DFT results

formula	space group	case	theory	remark	result
β-silicon nitride	P6_3/m	germanium–oxygen complex (GeSi–ON), charge -1, on the N site with 3 Si at 1.73 Å, atom: Si with 1 O at 1.63 Å and 3 N at 1.73 to 1.74 Å, 1.6 Å from the defect	HSE06 ΔSCF on r²SCAN geometries	such values missed their lab check; the frozen core may make Si's shifts 10 to 20% too large	Si 2p binding energy shift with respect to the pristine bulk -0.11 eV
clean (11-20) surface of AlN	-	reaction Ge (adatom) + Al (top layer) → Ge (top layer) + Al (adatom) (incorporation of an adatom), A = 1.07 nm² per surface cell	RPBE//r²SCAN+rVV10	not checked against measurements	ΔE_inc (negative if favourable) 1.15 eV
c-silicon	-	antimony–carbon complex (Sb_Si–C_i), charge +2, spin 1/2, about Cs symmetry, nucleus: Si with 1 C at 1.82 Å, 2 Si at 2.33 Å and 1 Sb at 2.68 Å, 1.82 Å from the atom with the most spin	HSE06 hybrid DFT	the isotropic part lacks core polarization	weakest principal silicon-29 hyperfine coupling 37.6 MHz; ²⁹Si principal hyperfine coupling constant (intermediate in magnitude) 38.7 MHz; ²⁹Si A-tensor eigenvalue of greatest magnitude 39.3 MHz
amorphous In-Ga-Zn oxide (In:Ga:Zn = 1:2:1)	-	O atom (bonded to 3 Ga; 2.95 Å from the defect) at an O vacancy (charge +2; the missing O was bonded to 2 Ga and 1 Zn; nearest metals Zn at 2.1 Å, Ga at 2.7 Å, Ga at 2.9 Å, Ga at 3.3 Å and Ga at 3.3 Å)	LAK on r²SCAN geometries	such values missed their lab check; a learned potential made the glass; includes a lasting rearrangement of the glass	¹⁷O quadrupolar coupling constant C_Q 5.44 MHz
clean (-111)-oriented monoclinic HfO2 surface	-	surface O atom (bonded to 3 Hf, and to Zr of the adsorbate; 0.4 Å below the adsorbate-free surface's top heavy atom) beside intact adsorbed ZrCl4, at a coverage of 0.76/nm²	PBEsol ΔSCF on r²SCAN+rVV10 geometries	its lab check passed, but had no case like this; partly dissociated, with a bond stretched by over 18%	O 1s XPS binding energy referred to the vacuum level of the surface before adsorption and calibrated to a single measured peak 535.81 eV; O 1s binding energy shift relative to the substrate peak 0.16 eV
(In, Ta) co-doped SrTiO3 perovskite (1 In and 1 Ta on Ti sites per 8 f.u.)	-	minimum-energy configuration among those sampled, fully optimized, P1 symmetry, a ≤ b ≤ c in pseudocubic notation	PBEsol on r²SCAN+rVV10 geometries	not checked against measurements; functionals give different space groups	mean Ta Born charge Z* parallel to a 7.95 e; average Born effective charge of Ta along the b axis 7.96 e; mean tantalum Born dynamical charge along c 6.40 e; mean In Born charge Z* parallel to a 4.11 e; average Born effective charge of In along the b axis 4.11 e; mean indium Born dynamical charge along c 3.96 e
L10 PtZn	P4/mmm	(101) surface orientation, [010] transport direction, no grain boundaries, purely diffuse surface scattering	r²SCAN + a Boltzmann size-effect model	not checked against measurements; its bulk resistivity comes from a calculation that missed its lab check	square-wire resistivity at 295 K and 5 nm linewidth 35.1 micro-ohm cm; square-wire resistivity at 295 K and 10 nm linewidth 19.7 micro-ohm cm; square-wire resistivity at 295 K and 20 nm linewidth 11.7 micro-ohm cm
HfO2 on InGa3Zn2O8 (both amorphous)	-	O atom (bonded to 1 Zn at 1.99 Å and 2 Hf at 1.99 to 2.14 Å; at the interface) in a stack	PBEsol ΔSCF on HSE06 geometries	atoms' shifts narrowly missed their lab check; one small model of the interface	O 1s XPS peak shift towards higher binding energy from the average position inside the amorphous InGa3Zn2O8 -0.77 eV; initial-state O 1s core-level shift with respect to the average line position inside the a-InGa3Zn2O8 -0.72 eV; final-state screening component of the O 1s XPS shift from the mean line in the bulk-like region of the amorphous InGa3Zn2O8 -0.05 eV